First-principles data

hydroxylated wurtzite ZnO(0001), with 5.6 bridging OH per nm², surface Zn atom (bonded to 4 O, and to O of the adsorbate; 1.1 Å below the adsorbate-free surface's top heavy atom; one of 4 alike) beside reacted HCOOH (split into OH (on Zn) and CHO (on O and Zn)), coverage 0.92 per nm²; PBEsol ΔSCF on r²SCAN+rVV10 geometries (remark: the slab has an unscreened polarization field; the slab's own field lowers the top's lines by roughly 0.2 eV against the substrate's; other products may be lower); Zn 2p3/2 binding energy shift relative to the substrate peak: 0.07 eV